Compound	Symmetry	Case	Method	Remark	Substitution energy [eV]
Re1 S6 Se2 Ta3	No. 8	Sb atom occupying a Se lattice site, 1 in every 4 substituted	r2SCAN+D3(BJ)-ATM	-	2.05
Hf2Nb2S5Te3	Pm	Bi substituting for Te (site 3 of 3), 1 in 6	r2SCAN+D3(BJ)	-	1.36
AgBi2S3F	P21/m	As substituting for S (6-fold site), 1 in 12	GGA-PBEsol	-	1.34
YSc2In3N6	Pmmm	P substituting for N (next to 2 In and 4 Sc), 1 in 12	r²SCAN	-	2.23
Al1 Ga5 Sb6	No. 25	Sn atom occupying a Ga lattice site (site 2 of 3), 1 in every 10 substituted	mBEEF	doubtful: it includes the strain energy of another functional's geometry	0.94
ordered In0.25Ga0.5Al0.25P	No. 111	Si atom occupying a Ga lattice site, 1 in every 8 substituted	GGA-PBEsol	-	1.37
chalcopyrite CuGaS2	I-42d	Sn substituting for Cu, 1 in 8	r2SCAN+rVV10	doubtful: it includes the strain energy of another functional's geometry	3.13
Mg4Ag3Ga	P4/mmm	Cd substituting for Ag (site 2 of 2), 1 in 12	HSE	-	0.32
ScFe2Al4	I4/mmm	Zn substituting for Al, 1 in 16	GGA-PBEsol	-	0.17
Au1 Pd1 Sn4	No. 123	In atom occupying a Sn lattice site, 1 in every 16 substituted	GGA-PBEsol	-	-0.15
Al8 C3 N4	No. 166	As atom occupying an Al lattice site (next to 1 N), 1 in every 24 substituted	rev-vdW-DF2	doubtful: it includes the strain energy of another functional's geometry	4.02
Mg3 Sr4	No. 65	Ag atom occupying a Mg lattice site, 1 in every 12 substituted	GGA-PBEsol	-	0.04
Cu3 S4 Sb1	No. 31	Zn atom occupying a Cu lattice site (site 1 of 2), 1 in every 12 substituted	GGA-PBEsol	-	-0.55
In1 Si1 Te3	No. 162	Lu atom occupying an In lattice site, 1 in every 6 substituted	HSE06+D3(BJ)	doubtful: it includes the strain energy of another functional's geometry	-2.92
Al9 Mg5	No. 166	Pb atom occupying an Al lattice site (site 1 of 3), 1 in every 36 substituted	SG4	-	0.55
Al3 Fe1 Mn2	No. 123	Pb atom occupying an Al lattice site (13-fold site), 1 in every 12 substituted	GGA-PBEsol	-	2.86
In1 Pt4 Sr1	No. 216	Tl atom occupying an In lattice site, 1 in every 4 substituted	HSE	doubtful: it includes the strain energy of another functional's geometry	0.37
hexagonal PdTe	-	Ru atom occupying a Pd lattice site, 1 in every 16 substituted	r2SCAN+SOC	-	0.71
ordered Mg0.4Cd0.6S0.6Te0.4	No. 8	As atom occupying a S lattice site (site 2 of 3), 1 in every 9 substituted	PET-OMat-S+D3(BJ) (machine-learned potential)	-	1.90
Ba3 O9 Pb2 Sc1	No. 164	Cd atom occupying a Pb lattice site, 1 in every 4 substituted	HSE	doubtful: a missing or small moment may come from starting with too little spin, or none	3.31
Ca3 F2 Sn1	No. 63	Ag atom occupying a Ca lattice site (4-fold site), 1 in every 12 substituted	r²SCAN	-	2.95
PtV2Te6	-	Sb substituting for Te (next to 1 Pt and 2 V) in a sheet, 1 in 18	r²SCAN	-	0.82
A15 Ti3Ir	No. 223	Mg atom occupying an Ir lattice site, 1 in every 8 substituted	PET-OMat-S (machine-learned potential)	-	3.38
Ta2FeB2	P4/mbm	C substituting for B, 1 in 12	GGA-PBEsol	-	1.09